Computed values

According to HSE, O interstitial in amorphous InGaZnO4 (cooling rate 3 K/ps) (at a site where it rests at charge 0 as a peroxide ion, with O bonded to Ga at 1.98 Å, In at 2.13 Å, and O bonded to Zn at 2.01 Å, In at 2.23 Å) (remark: a learned potential made the glass; not checked against measurements, and a related check on crystals missed; one site in one model) has a transition level above valence band (0/-2) of 1.67 eV. At the BEEF-vdW on rev-vdW-DF2 geometries level, an ordered monolayer of the sulfonic acid C18H38O3S (R-SO3H → RSO3* + H*, R = octadecyl, H* on a surface anion) on bare monoclinic ZrO2(-111) (2.25 molecules per nm², 1 per cell) (remark: not checked against measurements) shows a reaction energy per molecule (from the uncoated surface and the gas, negative if favourable) of -3.68 eV. According to GGA-PBEsol, B diffusing interstitially in hexagonal close-packed Ru (path: the lowest for long-range travel along one line) (remark: this method missed its lab check) has a lowest principal value of the saddle's elastic dipole less the ground state's orientation average (positive if it expands the crystal) of -13.4 eV, a middle principal value of the saddle's elastic dipole less the ground state's orientation average (positive if it expands the crystal) of 11.8 eV and a highest principal value of the saddle's elastic dipole less the ground state's orientation average (positive if it expands the crystal) of 11.8 eV. At the HSE level, TaReSi (P-62m, No. 189) (r2SCAN structure) shows a mean Fermi velocity of 3.47 ×10⁵ m/s. According to r2SCAN+rVV10, wurtzite AlN with 8.33% Zn and 8.33% Zr on the cation sublattice ((0001) film at +2% biaxial strain, one quasi-random Al40Zn4Zr4N48 cell) (remark: not checked against measurements) has a static permittivity perpendicular to c (at fixed strain) of 9.20 and a static permittivity along c (at fixed strain) of 12.35. According to r2SCAN-D4/SMD//B3LYP-D4, the silicon nitride wet-etch step in which aqueous H3O⁺ breaks the Si-N bond of the model cluster Si(NHSiH3)(NH2)2-NH2 by acid hydrolysis (3 further explicit waters, etchant at 1 mol/L, associative path) (remark: this method missed its lab check) has a Gibbs energy of the product complex relative to the separated reactants (25 °C) of -124.8 kJ/mol. According to LAK on r2SCAN geometries, As-doped 4H-SiC (P6₃mc, 1.0×10²¹ cm⁻³, 2.08% of C sites substituted) (periodic array of neutral dopants, site beside 4 Si (hexagonal), at the undoped r2SCAN lattice, site symmetry 3m, no spin-orbit coupling) (remark: the same calculation in HSE06 missed its lab check; another form is close in energy, and other methods may prefer it) has an optical effective mass along c (undoped host with as many electrons in rigid bands) of 0.625 m_e and an optical effective mass perpendicular to c (undoped host with as many electrons in rigid bands) of 0.387 m_e. According to HSE06 on r2SCAN geometries, InAs (F-43m) with Ge on 3.7% of the In sites (6.6×10²⁰ cm⁻³) (periodic array of neutral dopants, at the undoped r2SCAN+rVV10 lattice, no spin-orbit coupling) (remark: not checked against measurements) has a shift of the valence band edge on doping (aligned at the host's cores) of -0.043 eV, a spectral weight kept by the valence band edge of 98 %, a share of the valence band edge on Ge of 0.3 %, a shift of the conduction band edge on doping (aligned at the host's cores) of -0.312 eV, a spectral weight kept by the conduction band edge of 80 % and a share of the conduction band edge on Ge of 7.8 %. At the optB88-vdW//rev-vdW-DF2 level, Si-terminated PtSi(011) with adsorbed cyclo[CH(SiH3)CHCHCHCH] (axes b < a < c) (remark: the same calculation in rev-vdW-DF2 missed its lab check) shows an adsorption energy (negative if bound) of -2.03 eV and a formation energy (against SiH4(g), CH4(g) and H2(g)) of 3.94 eV. According to DD-RSH-CAM, an O interstitial (O_i) in In3AlAs4 (P-43m, No. 215) (an ordered alloy) has a distance from the O atom to its nearest neighbour, Al (charge 0) of 1.69 Å. According to PBEsol on HSE06 geometries, the F–C complex (F_i–C_O) in monoclinic HfO2 (P21/c, No. 14) (charge 0, spin 1/2, on the O site with 3 Hf at a mean 2.08 Å, about C1 symmetry, nucleus: O with 4 Hf at 2.11 to 2.26 Å, 2.95 Å from the atom with the most spin) (remark: a lower, rearranged state exists) has an isotropic ¹⁷O hyperfine coupling a of -10.2 MHz, an axial ¹⁷O hyperfine coupling b (A∥ = a + 2b) of -2.69 MHz, a quadrupole coupling eQVzz/h of ¹⁷O of -0.88 MHz and a net spin on the atom (in its Voronoi cell) of 0.024 electrons. According to LAK + Landauer transport, Zn at the Σ3 STGB (boundary plane (111), tilt axis [1-10]) in bcc Mo (substituting for Mo, 2.91 solute atoms per nm²) (remark: the same calculation in r2SCAN missed its lab check on pure metals' clean boundaries; may not be converged) has a specific resistance added to the clean boundary's of 0.101 fΩ m², a specific resistance of 0.908 fΩ m², a mean electron reflection probability of 51.4 % and a Landauer conductance per area of 0.5657 ×10¹⁵ S/m². According to r2SCAN+rVV10, the etch step (*O)3Si(OH) + HF(g) + HF(g) → (*O)2SiF(OH) + *OH + HF(g) (HF breaking the Si-O back bond, with a second HF as the proton's relay) on α-cristobalite SiO2(101) with 4.9 Q3 silanols per nm² (1.63 nm² cell) has a lower bound on the transition state's imaginary frequency of 299 cm-1. According to r²SCAN, Al0.67Sc0.33N in the NaCl (B1) structure containing 12.5% boron on the metal sites (stress-free, one quasi-random Al26Sc16B6N48 cell) (remark: the same calculation in r2SCAN+rVV10 missed its lab check) has an energy relative to the wurtzite phase of 168.4 meV per formula unit. According to rev-vdW-DF2//r2SCAN+rVV10, the reaction Ga(CH3)3(g) → Ga(CH3)2* + CH3* (dissociative adsorption) at two bonded surface atoms (bare Si and bare Si) on otherwise H-terminated Si(110) (1.25 nm² cell) (remark: r2SCAN+rVV10 missed its lab check on barriers; the saddle may be that of another motion) has an activation barrier (from the adsorbed state) of 0.04 eV, a transition-state energy (relative to the separated reactants) of -0.62 eV, a reverse barrier (from an intermediate) of 2.02 eV and an overall barrier (largest rise from any state to a later one) of 0.04 eV. At the PBEsol ΔSCF on r2SCAN+rVV10 geometries level, a C atom (bonded to 2 O and C) of intact adsorbed acetic acid on buckled-dimer Si0.5Ge0.5(100)p(2×2) surface without adsorbates (coverage 0.82 per nm²) (remark: one random arrangement of the alloy; less sure, as electrons probably drifted into a level that the hole pulls down) shows a core-level C 1s binding energy (from the vacuum level of the adsorbate-free surface, calibrated to one measured line) of 293.20 eV. At the HSE06 on r2SCAN geometries level, an In atom (bonded to 5 O at 2.06 to 2.28 Å) in a-InGaZnO (In:Ga:Zn = 2:1:2) (defect-free, quenched sample 4) (remark: such values missed their lab check, which had only other elements; a learned potential made the glass) shows a quadrupole coupling C_Q of ¹¹⁵In of 255 MHz. At the r²SCAN level, cementite-type Pd3Si (r2SCAN structure, axes c < a < b) shows a ballistic conductance per area (across the (001) plane) of 0.216 ×10¹⁵ S/m², a ballistic conductance per area (across the (100) plane) of 0.235 ×10¹⁵ S/m², a ballistic conductance per area (across the (010) plane) of 0.262 ×10¹⁵ S/m², a ballistic conductance per area (across the (110) plane) of 0.249 ×10¹⁵ S/m², a ballistic conductance per area (across the (101) plane) of 0.238 ×10¹⁵ S/m² and a ballistic conductance per area (across the (011) plane) of 0.237 ×10¹⁵ S/m². At the transition-state theory on RPBE//r2SCAN+rVV10 level, the reaction P (second layer) + Si (top layer) → P (top layer) + Si (second layer) (direct exchange between the top two layers; the two bonded atoms swap places directly, with no adatom or vacancy to help) on biaxially strained (−3.0%) clean Si(001)-(2×1) (2.22 nm² cell) (remark: not checked against measurements) shows a log10 of the rate constant of crossing the barrier in s⁻¹ (400 °C) of 5.6, a log10 of the rate constant of crossing the barrier in s⁻¹ (600 °C) of 7.4, a log10 of the rate constant of crossing the barrier in s⁻¹ (800 °C) of 8.6 and a log10 of the rate constant of crossing the barrier in s⁻¹ (1000 °C) of 9.3. At the binary-encounter-Bethe (BEB) theory on Hartree-Fock orbitals with an ωB97M-V threshold level, gaseous Rh(EtCp)2 (name: bis(ethylcyclopentadienyl)rhodium) (remark: not checked against measurements; Hartree-Fock's electronic state may differ from DFT's) shows a total electron-impact ionization cross section at 8 eV of 0.778 Å², a total electron-impact ionization cross section at 10 eV of 1.83 Å², a total electron-impact ionization cross section at 12 eV of 3.49 Å², a total electron-impact ionization cross section at 15 eV of 6.79 Å², a total electron-impact ionization cross section at 20 eV of 14.4 Å² and a total electron-impact ionization cross section at 30 eV of 25.9 Å². At the ωB97X-D3(BJ) level, gaseous Ga(SH)3 (name: tris(sulfanyl)gallium) shows a zero-point energy of 0.790 eV, a lowest harmonic wavenumber of 109 cm-1 and a highest harmonic wavenumber of 2753 cm-1. According to ωB97X-D3(BJ), gaseous MoPhF5⁺ (doublet, rearranged, cation of: pentafluoro(phenyl)molybdenum) has a zero-point energy of 2.829 eV. According to r2SCAN on PBEsol geometries, random substitution of copper by chlorine in Cu (Fm-3m, No. 225) (2.9 per 100 lattice sites) has a rough share of the projected density of states at the Fermi level (on Cu) of 98 % and a rough share of the projected density of states at the Fermi level (on Cl) of 2 %. According to RPBE-D3//r2SCAN+rVV10, atomic H adsorbed on Ge(100)-(2×1), with one OH and one H on each dimer, and every OH on the same side of the row (coverage 0.78 per nm², reacted: OH2 (with OH from the surface, unbound)) (remark: not checked against measurements; other products may be lower) has a reactive adsorption energy from the gas (negative if exothermic) of -1.94 eV.